First-principles data

According to DFT (r2SCAN), ordered Ga0.5Al0.5P0.25Sb0.75 in P3m1 has a formation enthalpy of -0.30 eV/atom.
According to PET-OMat-S (machine-learned potential), La2Rh4Zn5In in Cmmm has a formation enthalpy of -0.51 eV/atom.
According to AM05, W7Ir in C2/m (remark: doubtful: it includes the strain energy of another functional's geometry) has a formation enthalpy of 0.08 eV/atom.
At the DFT (r2SCAN) level, TiTa2CN2 in P-3m1 shows a formation enthalpy of -1.25 eV/atom.